crystal & symmetry & case & theory & remark & result \\
\hline
Ir$_4$In$_4$AlB & C2/m & - & vdW-DF-cx & - & ΔH$_f$ -0.29 eV atom⁻¹ \\
Zr$_2$CrAu & Fm$\bar{3}$m & cell parameters taken from Zr$_2$MoAu & DFT-HSE06 & doubtful & lowest ω$_{opt}$(Γ) (< 0 if imaginary) 72.51 cm⁻¹ \\